Simulation summary

substitutional Mg at the Al site of the Σ5 (310)[001] symmetric tilt grain boundary in CsCl-type RhAl, most favorable segregation site, 1 solute per 0.84 nm²
functional: r²SCAN
distance from the Mg solute to the nearest Rh atom: 2.76 Å
distance from the Mg solute to the nearest Al atom: 2.99 Å
Voronoi polyhedral volume of the Mg solute atom: 16.3 Å^3